Calculated properties

formula & space group & system & functional & remark & result \\
\hline
NiAl & Pm-3m, No. 221 & under uniaxial strain perpendicular to (100), in-plane lattice parameters fixed & DFT (r2SCAN) & run without spin, though a magnetic state lies lower at the highest stress; past the first instability in r2SCAN & deformation energy ΔE at 21% strain in tension 238.0 meV/atom; deformation energy ΔE at 24% strain in tension 295.6 meV/atom; deformation energy ΔE at 27% strain in tension 356.5 meV/atom; deformation energy ΔE at 30% strain in tension 420.4 meV/atom; deformation energy ΔE at 33% strain in tension 486.5 meV/atom; deformation energy ΔE at 36% strain in tension 554.8 meV/atom \\
Si & Fd-3m, No. 227 & ordered alloy with B substituting for 1 of 32 Si atoms, electrically neutral I-43m cell of Si31B, tensile test along [111], fully relaxed apart from the imposed strain & DFT (r2SCAN) & - & deformation energy ΔE at 1% strain in tension 1.1 meV/atom; deformation energy ΔE at 2.5% strain in tension 6.7 meV/atom; deformation energy ΔE at 5% strain in tension 26.6 meV/atom; deformation energy ΔE at 7.5% strain in tension 58.7 meV/atom; deformation energy ΔE at 10% strain in tension 101.7 meV/atom; deformation energy ΔE at 12.5% strain in tension 153.9 meV/atom \\
AlN & P63mc & wurtzite structure, in biaxial tension in (10-10), equal strains in the plane, free along its normal & DFT (r2SCAN) & - & E_strain at 0.8% biaxial strain 1.7 meV/atom; E_strain at 2% biaxial strain 10.9 meV/atom; E_strain at 4% biaxial strain 42.7 meV/atom; E_strain at 6% biaxial strain 93.6 meV/atom; E_strain at 8% biaxial strain 161.5 meV/atom; E_strain at 10% biaxial strain 244.1 meV/atom \\
SiC & P63mc, No. 186 & 4H phase, compressed in the [0001] direction, lateral and shear stresses relaxed & DFT (r2SCAN) & - & stored elastic energy at 12% strain in compression 293.9 meV/atom; stored elastic energy at 14% strain in compression 400.9 meV/atom; stored elastic energy at 16% strain in compression 521.1 meV/atom; stored elastic energy at 18% strain in compression 650.6 meV/atom; stored elastic energy at 20% strain in compression 785.5 meV/atom; stored elastic energy at 21% strain in compression 854.0 meV/atom \\